Crystal	Space group	Case	Theory	Result
Fe2Co3 intermetallic	No. 139	(103) slab	r²SCAN	specific surface energy 2.91 J m-2
CaGe3Se4	No. 6	-	r2SCAN+rVV10	bulk elastic modulus 40 GPa
scandium nickel boride (ScNiB4)	No. 55	(111) slab, spin-restricted	r²SCAN	specific surface energy 2.23 J m-2
CsZn4(BO3)3	No. 13	-	r²SCAN	density 4.26 g/cm3; E_compound − E_competing phases 2 meV per atom; energy of cohesion 5.12 eV/atom
strontium zinc tin phosphide (Sr16Zn7SnP16)	No. 1	-	HSEsol	formation energy -1.02 eV/atom
wolframite indium tantalate	No. 13	-	r2SCAN (on a learned potential's structures, which DFT didn't relax again where its forces were small, with any size correction from that potential's own relaxations)	hydrogen interstitial migration energy along the most favorable pathway 0.824 eV
Ni3(PO4)2·8H2O	C2/m	scheme: MBD-FI, parts: layers	HSE06+TS (on r2SCAN+U+rVV10's structures)	HSE06 exfoliation energy E_exf with TS dispersion correction 54.2 meV/Å^2
Zr3Zn3N	Fd-3m	(110) surface	GGA-PBEsol	specific surface energy 2.01 J m-2